According to r2SCAN ΔSCF on r2SCAN+rVV10 geometries, a surface Hf atom (bonded to 6 O, and to O of the adsorbate; 1.5 Å below the adsorbate-free surface's top heavy atom) beside intact adsorbed AlMe2(OiPr) on hydroxylated (-111) face of monoclinic-phase HfO2 bearing 2.3 terminal and 2.3 bridging OH groups per square nanometer (adsorbed at an areal density of 0.76/nm²) (remark: its lab check passed, but had no case like this; less sure for a transition metal in a compound) has a Hf 4f7/2 core-level shift with respect to the substrate line of 0.14 eV, an initial-state contribution to the Hf 4f7/2 core-level shift relative to the substrate peak of 0.04 eV and a final-state contribution to the Hf 4f7/2 core-level shift relative to the substrate peak of 0.10 eV. According to PBEsol ΔSCF on r2SCAN+rVV10 geometries, a Hf atom (in C9H24HfN3O3; bonded to 3 N, and to 2 O of the surface) of the adsorbed product of the step O-Hf(NEtMe)3* + O3 → O-Hf(NEtMe)2(NMeCHMe-OOOH)* (earlier: Hf(NEtMe)4 binds at O-H and loses NEtMe as HNEtMe) on (101)-oriented α-cristobalite SiO2 with a single-silanol surface concentration of 4.9 × 10¹⁴ cm⁻² (adsorbed at an areal density of 0.61/nm²) (remark: not checked against measurements; the product may have lower forms; less sure for a transition metal in a compound) has a shift in Hf 4f7/2 binding energy from that of Hf with 4 N nearest neighbours in Hf(NEtMe)4 vapour of 0.78 eV.